| formula | symmetry | system | theory | remark | result |
|---|---|---|---|---|---|
| BaSrLaFeO6 | F-43m | - | DFT-PBEsol | not the ground state; doubtful | hole effective mass m_h* harmonically averaged over directions 1.708 mₑ |
| CsKCa2Sb2 | P4mm | - | DFT-PBEsol | - | hole effective mass m_h* harmonically averaged over directions 0.857 mₑ |
| Zr4Au4AlGa3 | P-43m | - | DFT-PBEsol | - | hole effective mass m_h* harmonically averaged over directions 0.271 mₑ; isotropic shear modulus μ (Hill approximation) 53.80 GPa; E_Hill 141.8 GPa; highest Γ-point phonon frequency of the simulation cell 288.1 cm⁻¹; ΔH_mix relative to ZrAuGa (F-43m) and ZrAuAl (F-43m) -0.101 meV/atom; isotropic Poisson ratio (VRH) 0.318 |
| CaHgBr2 | R-3m | - | DFT (LDA) | doubtful: it relaxed to a cell whose proportions differ from the given one's by over 8% | hole effective mass m_h* harmonically averaged over directions 1.213 mₑ; elastic tensor component C11 25.40 GPa; elastic tensor component C12 6.28 GPa; elastic tensor component C13 4.40 GPa; elastic tensor component C33 25.36 GPa |
| In7GaSe5S3 | Pm | nanosheet, 2 layers | PBEsol+D3(BJ) | - | hole effective mass m_h* harmonically averaged over directions 3.256 mₑ |
| CsRb2Ag3As2 | R-3m | - | DFT-PBEsol | doubtful | hole effective mass m_h* harmonically averaged over directions 0.600 mₑ |
| AgCu2PSe4 | I-42m | - | MS0 | - | hole effective mass m_h* harmonically averaged over directions 0.239 mₑ |
| MgSnAt4 | C2/m | - | r2SCAN+D3(BJ) | - | hole effective mass m_h* harmonically averaged over directions 0.520 mₑ |
| Th2S2SeH2 | R-3m | - | rVV10 | doubtful | hole effective mass m_h* harmonically averaged over directions 1.863 mₑ |
| MgCdHgTe3 | Cm | - | DFT (LDA) | - | hole effective mass m_h* harmonically averaged over directions 0.147 mₑ |
| Ba3Ca3As4P2 | R32 | - | r2SCAN+rVV10 | - | hole effective mass m_h* harmonically averaged over directions 0.699 mₑ |
| BiSbTe3 | - | nanosheet | DFT-PBEsol | - | hole effective mass m_h* harmonically averaged over directions 0.343 mₑ |
| Ag4Zn4AlGa3Te12 | P1 | - | DFT-PBEsol | doubtful: the gap is so narrow that the bands may be inverted | hole effective mass m_h* harmonically averaged over directions 0.091 mₑ |
| InAl2P2Sb | Imm2 | - | DFT-PBEsol | - | hole effective mass m_h* harmonically averaged over directions 0.300 mₑ; isotropic shear modulus μ (Hill approximation) 32.99 GPa; E_Hill 85.16 GPa; isotropic Poisson ratio (VRH) 0.291; empirically estimated Vickers hardness 4.981 GPa |
| TaAsO5 | P4/n | - | OFR2 | doubtful | hole effective mass m_h* harmonically averaged over directions 2.688 mₑ |
| Mo2SSe2Te | Cm | sheet, 3 layers | rVV10 | - | hole effective mass m_h* harmonically averaged over directions 1.009 mₑ |